According to ωB97X-D3(BJ), the product complex of the gas-phase ligand exchange Ru(acac)2(CO)2 + SiH2Cl2 → Ru(acac)Cl(CO)2 + SiH2ClOC(CH3)(CHC(CH3)(O)) (singlet; acac: acetylacetonate) has a Si-O distance (bond that the reaction forms) of 1.72 Å and a Si-O Mayer bond order (bond that the reaction forms) of 1.59.
At the HSE06 on r2SCAN geometries level, a Zn atom (bonded to 4 O; 3.19 Å from the defect) (the higher in coupling of 2 such) at an O vacancy holding two H (charge 0; as two H on metals; the missing O was bonded to 2 In and 1 Ga; nearest metals Ga at 1.8 Å, In at 2.1 Å, Zn at 3.0 Å, In at 3.2 Å and Zn at 3.4 Å) in amorphous InGaZnO_x (In/Ga/Zn molar ratio 5/1/6) (remark: such values missed their lab check; a learned potential made the glass; includes a lasting rearrangement of the glass) shows a quadrupole coupling C_Q of ⁶⁷Zn of -18.4 MHz.
At the PBEsol + a wind-force scattering model level, the hop of a single Pt impurity into an adjacent Mo vacancy in Mo (space group Im-3m, No. 229) (jump vector (0.5, 0.5, 0.5) in fractional coordinates, jump length 2.73 Å) (remark: the same calculation in r2SCAN missed its lab check; its sign is often wrong in transition metals) shows an electron-wind coefficient K, the wind's effective charge times the resistivity (negative if pushed along the electron flow) (current along the jump) of -165 μΩ cm.
At the PBEsol ΔSCF on r2SCAN+rVV10 geometries level, a surface Cl atom (bonded to Hf; level with the surface's top heavy atom; one of 3 alike) of chlorinated monoclinic HfO2(-111), with 2.3 terminal Cl and 6.9 bridging Cl per nm² (remark: its lab check passed, but had no case like this) shows a core-level Cl 2p3/2 binding energy (from the vacuum level, calibrated to one measured line) of 203.88 eV.
At the DFT (r2SCAN) level, an O atom (bonded to 1 In, 2 Ga and 1 Zn; 2.87 Å from the defect) at an O vacancy holding one H (charge -1; as H on metal; the missing O was bonded to 2 In and 1 Ga; nearest metals In at 1.6 Å, In at 2.0 Å, In at 2.9 Å, In at 3.5 Å and Ga at 3.5 Å) in low-density non-crystalline InGaZnO4 (mass density 5.24 g/cm³) (remark: such values missed their lab check; a learned potential made the glass; metals trap two of the electrons, and in HSE06 such forms are almost never as stable as charge +1; the sign means little, as η is near 1) shows a quadrupole coupling C_Q of ¹⁷O of 2.76 MHz and a field-gradient asymmetry η of 0.93.
At the ωB97M-V//ωB97X-D3(BJ) level, the gas-phase dissociative electron attachment e⁻ + AcOEt → OAc⁻ + C2H5 (parent molecule: ethyl acetate) (remark: not checked against measurements) shows a thermochemical threshold energy at 0 K of 0.60 eV.
According to transition-state theory on optB88-vdW//r2SCAN+rVV10, the reaction N-H* + ZrCp(NMe2)3 → N-Zr(NMe2)3* + CpH (ZrCp(NMe2)3 = (cyclopentadienyl)tris(dimethylamido)zirconium) on amorphous Si3N4 with 4.3 NH2 and 4.3 NH per nm² (1.16 nm² cell, gas at 10 Pa) (remark: r2SCAN+rVV10 missed its lab check on sticking probabilities; includes a surface proton's move; its edge-sharing tetrahedra may be unusually reactive; one patch of a glass that a learned potential made; the slab has a lower form; with estimated vibrations) has a log10 of the net rate per site in s⁻¹, ignoring competing reactions (150 °C) of -6.1, a log10 of the net rate per site in s⁻¹, ignoring competing reactions (250 °C) of -5.7, a log10 of the net rate per site in s⁻¹, ignoring competing reactions (350 °C) of -5.4 and a log10 of the net rate per site in s⁻¹, ignoring competing reactions (450 °C) of -5.2.
At the r2SCAN on r2SCAN+rVV10 geometries level, the reaction Si-H + H2S → Si-SH + H2 of one molecule with one Si-H bond in amorphous hydrogenated silicon carbonitride (a-SiCN:H) containing 39 at.% hydrogen (Si36N22C28H54 model) (3-bond average, typical sites) (remark: the same calculation in r2SCAN+rVV10 missed its lab check on reaction energies; the glass is a bond-switching model) shows a reaction energy (from the free gas and the empty glass, with the by-product removed to the gas, negative if favourable) of -0.13 eV.